Computed values

1. trigonal Ni₂SbTe₃ [P-3m1, #164], Mn incorporated on the Ni sublattice (next to 6 Te), site fraction 1/12: r2SCAN a 7.781 Å, lattice parameter c 5.316 Å, ⟨dNN⟩ (dopant site, 6-fold coordination) 2.776 Å, change in average atomic volume 1.816 %
2. tetragonal Pb₅MgTe₃Se₃ [P4/mmm, #123]: HSE06 a 4.475 Å, lattice parameter c 18.58 Å, crystallographic density Dx 7.501 g/cm^3, average distance from each atom to its closest neighbor 3.015 Å, mean nearest-neighbour (NN) separation for tellurium 2.939 Å
3. 2H-SnS₂ [P-3m1, #164], Se incorporated on the Sn sublattice, site fraction 1/9: r2SCAN+rVV10 a 3.648 Å, lattice parameter c 5.965 Å, ⟨dNN⟩ (dopant site, 6-fold coordination) 2.546 Å, change in average atomic volume -0.714 %
4. pyrite-type PtN₂, Br incorporated on the Pt sublattice, site fraction 1/8: r2SCAN a 4.901 Å, ⟨dNN⟩ (dopant site, 6-fold coordination) 2.283 Å, change in average atomic volume 4.579 %
5. TiO₂-II [Pbcn, #60], As incorporated on the Ti sublattice, site fraction 1/8: r2SCAN a 4.518 Å, b 5.483 Å, lattice parameter c 4.899 Å, ⟨dNN⟩ (dopant site, 6-fold coordination) 1.890 Å, change in average atomic volume -1.045 %
6. scheelite ZrGeO₄, vanadium incorporated on the Ge sublattice, site fraction 1/8: r2SCAN a 4.880 Å, lattice parameter c 10.58 Å, ⟨dNN⟩ (dopant site, 4-fold coordination) 1.808 Å, change in average atomic volume 0.206 %
7. hexagonal Co₁₁Cu₃ [P-6m2, #187]: PBEsol a 2.460 Å, lattice parameter c 28.23 Å
8. monoclinic In₃Ga₂AlAs₆ [Pm, #6], Sn incorporated on the As sublattice (site 4 of 6), site fraction 1/24: r2SCAN a 7.216 Å, b 4.167 Å, lattice parameter c 10.30 Å, ⟨dNN⟩ (dopant site, 4-fold coordination) 2.669 Å, change in average atomic volume 0.959 %
9. trigonal NbW₃Se₄Te₄ [P3m1, #156], Mo incorporated on the W sublattice (site 2 of 3), site fraction 1/9: r2SCAN+rVV10 a 3.458 Å, lattice parameter c 27.11 Å, ⟨dNN⟩ (dopant site, 6-fold coordination) 2.636 Å, change in average atomic volume 0.028 %
10. monoclinic ordered Mg₀.₂₅Zn₀.₇₅S [Cm, #8], Al incorporated on the Zn sublattice (site 1 of 3), site fraction 1/12: r2SCAN a 14.28 Å, b 3.871 Å, lattice parameter c 6.730 Å, ⟨dNN⟩ (dopant site, 4-fold coordination) 2.299 Å, change in average atomic volume 0.783 %
11. tetragonal NbMoSn₄ [I4/mcm, #140], Bi incorporated on the Sn sublattice, site fraction 1/16: r2SCAN a 6.843 Å, lattice parameter c 11.26 Å, ⟨dNN⟩ (dopant site, 13-fold coordination) 3.298 Å, change in average atomic volume 0.646 %
12. Sc₃BC₃, (110)-oriented slab, roughly 12 angstroms thick, using the ordered phase's crystallographic axes: PBEsol a 4.667 Å, b 7.688 Å, average distance from each atom to its closest neighbor 1.879 Å, thickness t measured between outermost atomic centres 9.492 Å
13. trigonal MgCd₅Se₂Te₄ [P3m1, #156]: r2SCAN a 4.528 Å, lattice parameter c 22.18 Å
14. delta-SrSiO₃, Cr incorporated on the Si sublattice (site 3 of 3), site fraction 1/6: HSE06 a 6.972 Å, b 6.990 Å, lattice parameter c 9.813 Å, ⟨dNN⟩ (dopant site, 4-fold coordination) 1.758 Å, change in average atomic volume 0.896 %
15. monoclinic Pd₂Au₃Cu [C2/m, #12], Co incorporated on the Pd sublattice (site 1 of 3), site fraction 1/12: r2SCAN a 4.010 Å, b 12.15 Å, lattice parameter c 7.675 Å, ⟨dNN⟩ (dopant site, 12-fold coordination) 2.815 Å, change in average atomic volume -0.415 %
16. Nb2Co2GaSb [I-42d]: HSE06 a 5.777 Å, lattice parameter c 11.53 Å, crystallographic density Dx 8.547 g/cm^3, average distance from each atom to its closest neighbor 2.467 Å, Sb–neighbour distance averaged over the 4 closest atoms 2.502 Å
17. chalcopyrite MgSiAs2 [I-42d], Rh substituting for Mg, 1 in 16: r2SCAN a 5.909 Å, lattice parameter c 10.64 Å, ⟨dNN⟩ (dopant site, 4-fold coordination) 2.437 Å, change in average atomic volume -0.740 %
18. orthorhombic TiMo₂TaSi₄ [Pmm2, #25]: r2SCAN a 3.118 Å, b 7.961 Å, lattice parameter c 4.781 Å
19. trigonal BaCaZn₂Ge₂ [P-3m1, #164]: PBEsol a 4.332 Å, lattice parameter c 8.723 Å, crystallographic density Dx 5.310 g/cm^3, average distance from each atom to its closest neighbor 2.766 Å, minimum interatomic distance 2.503 Å
20. Cd2HgS2Se [Cmc21], Al substituting for Hg, 1 in 6: r2SCAN a 12.64 Å, b 7.306 Å, lattice parameter c 6.911 Å, ⟨dNN⟩ (dopant site, 4-fold coordination) 2.367 Å, change in average atomic volume -0.428 %
21. rhombohedral ordered In₃Se₁.₅S₂.₅ [R3m, #160], Cd incorporated on the In sublattice (next to 4 S), site fraction 1/12: r2SCAN a 7.922 Å, lattice parameter c 19.58 Å, ⟨dNN⟩ (dopant site, 4-fold coordination) 2.587 Å, change in average atomic volume -0.609 %
22. tetragonal YPt₂Cu₂ [I4/mmm, #139]: r2SCAN a 3.771 Å, lattice parameter c 12.11 Å, crystallographic density Dx 11.70 g/cm^3, average distance from each atom to its closest neighbor 2.629 Å, minimum interatomic distance 2.542 Å
23. tetragonal HfRhPtAl [I-4m2, #119], Sc incorporated on the Hf sublattice, site fraction 1/8: r2SCAN a 4.134 Å, lattice parameter c 7.351 Å, ⟨dNN⟩ (dopant site, 12-fold coordination) 2.820 Å, change in average atomic volume -0.244 %
24. CdHg2Zn2Se5 [F222]: r2SCAN a 5.927 Å, b 5.928 Å, lattice parameter c 30.18 Å